Calculated properties

| Compound | Space group | System | Theory | Remark | Result |
|---|---|---|---|---|---|
| cubic NiIn<sub>2</sub> | Fm-3m | - | PBEsol | - | min. optical phonon freq. at Γ (imag. as negative) 140.0 cm-1; λ<sub>ep</sub> 0.251; electron mean free path at room temperature 18.60 nm |
| rhombohedral InGa<sub>3</sub>AlP<sub>5</sub> | R3m | on the lattice of InGa3AlAs5 | r2SCAN | - | min. optical phonon freq. at Γ (imag. as negative) 52.13 cm-1 |
| rhombohedral Sr<sub>3</sub>CuAg<sub>2</sub>As<sub>3</sub> | R32 | at 2 GPa | PET-OMat-S (machine-learned potential) | - | min. optical phonon freq. at Γ (imag. as negative) 56.81 cm-1 |
| Na4BrCl3 | Amm2 | - | PBEsol | - | min. optical phonon freq. at Γ (imag. as negative) 20.16 cm-1; ⟨ε<sub>∞</sub>⟩ 2.127; n<sub>avg</sub> (long-wavelength limit, mean over directions) 1.458 |
| hexagonal CuCdAs | P6<sub>3</sub>mc | on the lattice of CuZnAs | PBEsol | - | min. optical phonon freq. at Γ (imag. as negative) -43.29 cm-1 |
| cubic Rh<sub>3</sub>Ir | Pm-3m | - | GAM | - | min. optical phonon freq. at Γ (imag. as negative) 170.0 cm-1 |
| tetragonal FeRh<sub>2</sub>In | P4/mmm | at 12 GPa | r2SCAN | - | min. optical phonon freq. at Γ (imag. as negative) 151.6 cm-1 |
| LiYSe2 | I41/amd | - | r2SCAN | - | min. optical phonon freq. at Γ (imag. as negative) 79.20 cm-1 |
| trigonal CoAuCu | P3m1 | +3% biaxial strain in the (11-20) plane, other dimensions held | PBEsol | - | min. optical phonon freq. at Γ (imag. as negative) 65.35 cm-1 |
| YRu2Sb2 | I4/mmm | - | HSE06 | - | min. optical phonon freq. at Γ (imag. as negative) 83.00 cm-1 |
| C40 MoSi<sub>2</sub> | - | +1.2% biaxial strain in the (10-10) plane | PBEsol | - | min. optical phonon freq. at Γ (imag. as negative) 191.2 cm-1 |
| tetragonal Pd<sub>2</sub>AgZn | P4/mmm | - | r2SCAN | - | min. optical phonon freq. at Γ (imag. as negative) 108.3 cm-1 |
| FeGaSi | F-43m | - | r2SCAN | doubtful: a missing or small moment may come from starting with too little spin, or none | min. optical phonon freq. at Γ (imag. as negative) 227.7 cm-1 |
| wurtzite BeS | - | +0.75% biaxial strain in the (11-20) plane | PBEsol | - | min. optical phonon freq. at Γ (imag. as negative) 157.2 cm-1 |
| orthorhombic Sc<sub>2</sub>GeO<sub>5</sub> | Cmc2<sub>1</sub> | - | HSE12 | - | min. optical phonon freq. at Γ (imag. as negative) 71.01 cm-1 |
| rhombohedral ZnSe | R3m | -2% biaxial strain in the (0001) plane | PET-OMat-S (machine-learned potential) | - | min. optical phonon freq. at Γ (imag. as negative) 42.48 cm-1 |